## BaAl2O4 (space group P6322)
r2SCAN+rVV10 results
shear modulus: 43 GPa
Young's modulus: 113 GPa

## Fe4O5 (space group Cmcm)
r2SCAN results
shear modulus: 77 GPa
Young's modulus: 205 GPa

## Ta10Al6B (space group P-31m)
r2SCAN results
shear modulus: 104 GPa
Young's modulus: 263 GPa

## Ti7W8 (space group P42/mnm)
r2SCAN results
shear modulus: 60 GPa
Young's modulus: 164 GPa

## Ca3Au2Bi (space group P-3m1)
r2SCAN+rVV10 results
shear modulus: 21 GPa
Young's modulus: 54 GPa

## Cu2Al2TeS3 (space group C2)
r2SCAN results
shear modulus: 35 GPa
Young's modulus: 90 GPa

## CuMg2GaSe4 (space group I-4)
r2SCAN+rVV10 results
shear modulus: 22 GPa
Young's modulus: 59 GPa

## Ag2CdSiTe2Se2 (space group C2)
r2SCAN results
shear modulus: 14 GPa
Young's modulus: 39 GPa

## Sr3P4 (space group Fdd2)
r2SCAN results
shear modulus: 29 GPa
Young's modulus: 72 GPa

## Li6UPd12 (space group R-3)
r2SCAN results
shear modulus: 31 GPa
Young's modulus: 85 GPa

## TiSn2O6 (space group P42/mnm)
r2SCAN+rVV10 results
shear modulus: 104 GPa
Young's modulus: 270 GPa

## Mn2Pd4AlSn (space group R-3m)
r2SCAN results
shear modulus: 45 GPa
Young's modulus: 122 GPa

## TiV2O4 (space group Cmmm)
r2SCAN+U results
shear modulus: 81 GPa
Young's modulus: 200 GPa

## InAlO3 (space group P63/mmc)
r2SCAN results
shear modulus: 99 GPa
Young's modulus: 256 GPa

## Ba2Ga3Sn (space group Pmm2)
r2SCAN results
shear modulus: 34 GPa
Young's modulus: 79 GPa

## LiZn3Se4 (space group I-42m)
r2SCAN+rVV10 results
shear modulus: 12 GPa
Young's modulus: 32 GPa

## La3GdO (space group Pm-3m)
r2SCAN results
shear modulus: 27 GPa
Young's modulus: 68 GPa

## V3GaC2 (space group P63/mmc)
r2SCAN results
shear modulus: 152 GPa
Young's modulus: 370 GPa

## ZrW4O12 (space group I4/mmm)
r2SCAN+rVV10 results
shear modulus: 110 GPa
Young's modulus: 273 GPa

## Gd(OH)3 (space group P63/m)
r2SCAN results
shear modulus: 31 GPa
Young's modulus: 83 GPa

## ordered MgTe0.8S0.2 (space group I-4m2)
r2SCAN+rVV10 results
shear modulus: 14 GPa
Young's modulus: 38 GPa

## CaCu4In (space group F-43m)
r2SCAN results
shear modulus: 43 GPa
Young's modulus: 112 GPa

## CdGa4P4S (space group R3m)
r2SCAN+rVV10 results
shear modulus: 46 GPa
Young's modulus: 117 GPa

## Pd7AuAs2 (space group I4/mmm)
r2SCAN results
shear modulus: 36 GPa
Young's modulus: 100 GPa